Computed values

monoclinic HfO₂, Ir interstitial defect, q = +2, S = 1/2, approximately C_i symmetry
functional: r²SCAN on HSE06 geometries
N↑ − N↓ summed over all Hf atoms: 0.00 electrons
N↑ − N↓ summed over all Ir atoms: 0.75 electrons
N↑ − N↓ summed over all O atoms: 0.25 electrons